Simulation summary

## CrFe3Ir4 [I4/mmm], (100) surface plane, 3.7-Å-thick slab
GGA-PBEsol results
remark: doubtful
mean nearest-neighbour distance: 2.428 Å
extent of the slab's atomic coordinates along the surface normal: 2.550 Å
min. internuclear distance: 2.383 Å

## AgBSe2 [P-1], sheet, 1 layer
HSE06+D3 results
mean nearest-neighbour distance: 2.079 Å
distance between the outermost atomic planes: 3.221 Å
unit-cell edge length a: 4.508 Å
unit cell dimension b: 7.296 Å

## Rh3Ru [I4/mmm], (100) surface plane, 5.7-Å-thick slab
r²SCAN results
mean nearest-neighbour distance: 2.621 Å
extent of the slab's atomic coordinates along the surface normal: 3.657 Å
min. internuclear distance: 2.614 Å

## SrMg2Au [Cmcm], (110) surface, 8.2 Å film
r²SCAN results
mean nearest-neighbour distance: 2.838 Å
extent of the slab's atomic coordinates along the surface normal: 6.613 Å
min. internuclear distance: 2.714 Å

## CrPt [P4/mmm], (101) surface plane, 13.0-Å-thick slab
GGA-PBEsol results
remark: not the ground state; doubtful: the cells may be in different spin or electronic states, so their differences needn't come from the stated change
mean nearest-neighbour distance: 2.545 Å
min. internuclear distance: 2.389 Å

## NiSe4V2 [C2/m], (010) surface plane, 5.0-Å-thick slab
r²SCAN results
mean nearest-neighbour distance: 2.364 Å
extent of the slab's atomic coordinates along the surface normal: 4.062 Å
min. internuclear distance: 2.254 Å

## Ca3AgIn2 [P4/mmm], (110) surface, 10.5 Å film
r²SCAN results
mean nearest-neighbour distance: 3.151 Å
extent of the slab's atomic coordinates along the surface normal: 8.600 Å
min. internuclear distance: 3.005 Å

## LiMgPdSn [F-43m], (110) surface, 9.1 Å film
r²SCAN results
mean nearest-neighbour distance: 2.716 Å
extent of the slab's atomic coordinates along the surface normal: 8.885 Å
min. internuclear distance: 2.592 Å

## ordered GaAs0.8Sb0.2 [I-4m2], (100) surface plane, 8.1-Å-thick slab
HSE results
mean nearest-neighbour distance: 2.464 Å
extent of the slab's atomic coordinates along the surface normal: 7.032 Å
min. internuclear distance: 2.425 Å

## Br6GeSbTl [P312], (11-20) surface plane, 10.7-Å-thick slab
HSE results
mean nearest-neighbour distance: 2.724 Å
extent of the slab's atomic coordinates along the surface normal: 9.940 Å
min. internuclear distance: 2.471 Å

## Ga2GeMn2 [P-3m1], (10-10) surface plane, 3.5-Å-thick slab
GGA-PBEsol results
mean nearest-neighbour distance: 2.449 Å
extent of the slab's atomic coordinates along the surface normal: 2.324 Å
min. internuclear distance: 2.428 Å

## Ag2HgGeS3Se [Cm], (010) surface, 11.9 Å film
HSE results
mean nearest-neighbour distance: 2.351 Å
extent of the slab's atomic coordinates along the surface normal: 11.84 Å
min. internuclear distance: 2.150 Å

## Li2O3Ti [C2/c], (010) surface plane, 8.6-Å-thick slab
r²SCAN results
mean nearest-neighbour distance: 1.896 Å
extent of the slab's atomic coordinates along the surface normal: 7.638 Å
min. internuclear distance: 1.784 Å

## Sc3Ir2Co [Cmmm], (010) surface, 13.4 Å film
r²SCAN results
mean nearest-neighbour distance: 2.714 Å
extent of the slab's atomic coordinates along the surface normal: 11.39 Å
min. internuclear distance: 2.651 Å

## AlIn2Sc5 [I4/mmm], (100) surface plane, 4.5-Å-thick slab
r²SCAN results
mean nearest-neighbour distance: 2.954 Å
extent of the slab's atomic coordinates along the surface normal: 3.060 Å
min. internuclear distance: 2.754 Å

## ordered SnS1.5Se0.5 [P-1], free-standing 2D crystal, thickness 1 layer
HSE06+D3 results
mean nearest-neighbour distance: 2.582 Å
distance between the outermost atomic planes: 3.217 Å
unit-cell edge length a: 7.375 Å
unit cell dimension b: 12.77 Å

## Hf2Ir [I4/mmm], (001) surface, 5.2 Å film
r²SCAN results
mean nearest-neighbour distance: 2.728 Å
extent of the slab's atomic coordinates along the surface normal: 2.968 Å
min. internuclear distance: 2.728 Å

## Ag2InSSe2 [Cc], (010) surface plane, 6.2-Å-thick slab
r²SCAN results
mean nearest-neighbour distance: 2.492 Å
extent of the slab's atomic coordinates along the surface normal: 4.628 Å
min. internuclear distance: 2.434 Å

## GaSiZr4, thin film exposing the (101) face, ≈8-Å-thick layer with the outermost Ga substituted by Sn, indices in the ordered crystal's lattice basis
GGA-PBEsol results
mean nearest-neighbour distance: 2.747 Å
distance between the outermost atomic planes: 7.071 Å
nearest-neighbour separation between a substitutional atom and the host film: 2.942 Å

## AlCaCu2 [P63/mmc], (10-10) surface plane, 10.9-Å-thick slab
r²SCAN results
mean nearest-neighbour distance: 2.577 Å
extent of the slab's atomic coordinates along the surface normal: 9.135 Å
min. internuclear distance: 2.458 Å

## L10 CoNi [P4/mmm], (110) surface, 6.9 Å film
GGA-PBEsol results
mean nearest-neighbour distance: 2.365 Å
extent of the slab's atomic coordinates along the surface normal: 5.046 Å
min. internuclear distance: 2.350 Å

## Ag2Ba3Sn2 [C2/m], (010) surface plane, 12.4-Å-thick slab
r²SCAN results
mean nearest-neighbour distance: 3.093 Å
extent of the slab's atomic coordinates along the surface normal: 10.10 Å
min. internuclear distance: 2.778 Å

## Fe4Sn2U [P42/mnm], (100) surface plane, 3.5-Å-thick slab
GGA-PBEsol results
mean nearest-neighbour distance: 2.269 Å
extent of the slab's atomic coordinates along the surface normal: 3.338 Å
min. internuclear distance: 2.045 Å

## Sc3CAs [Cmcm], (100) surface, 3.5 Å film
r²SCAN results
mean nearest-neighbour distance: 2.205 Å
extent of the slab's atomic coordinates along the surface normal: 2.391 Å
min. internuclear distance: 2.026 Å

## ReS6TaW [Cm], free-standing 2D crystal, 2L
r²SCAN+D3(BJ) results
mean nearest-neighbour distance: 2.399 Å
distance between the outermost atomic planes: 9.388 Å
average layer-to-layer distance: 6.212 Å

## Hg2Te3Zn [P3m1], (11-20) surface plane, 4.5-Å-thick slab
r²SCAN results
mean nearest-neighbour distance: 2.672 Å
extent of the slab's atomic coordinates along the surface normal: 2.942 Å
min. internuclear distance: 2.569 Å

## Cu2LaY [Fm-3m], (110) surface plane, 12.4-Å-thick slab
r²SCAN results
mean nearest-neighbour distance: 2.923 Å
extent of the slab's atomic coordinates along the surface normal: 10.58 Å
min. internuclear distance: 2.870 Å

## AuBaScSe3 [P21/m], (010) surface plane, 4.1-Å-thick slab
HSE results
mean nearest-neighbour distance: 2.651 Å
extent of the slab's atomic coordinates along the surface normal: 3.216 Å
min. internuclear distance: 2.494 Å

## Ru3Sb2Ti2 [R3m], (11-20) surface plane, 8.7-Å-thick slab
r²SCAN results
mean nearest-neighbour distance: 2.554 Å
extent of the slab's atomic coordinates along the surface normal: 7.002 Å
min. internuclear distance: 2.380 Å

## tetragonal Ge2Mo, (100) surface plane, 8.2-Å-thick slab
r²SCAN results
mean nearest-neighbour distance: 2.632 Å
extent of the slab's atomic coordinates along the surface normal: 6.665 Å
min. internuclear distance: 2.559 Å

## AgAuSc [P4/mmm], (110) surface plane, 9.9-Å-thick slab
r²SCAN results
mean nearest-neighbour distance: 2.851 Å
extent of the slab's atomic coordinates along the surface normal: 7.642 Å
min. internuclear distance: 2.829 Å

## PdRh2Ru [R-3m], (11-20) surface plane, 9.4-Å-thick slab
r²SCAN results
mean nearest-neighbour distance: 2.596 Å
extent of the slab's atomic coordinates along the surface normal: 8.162 Å
min. internuclear distance: 2.509 Å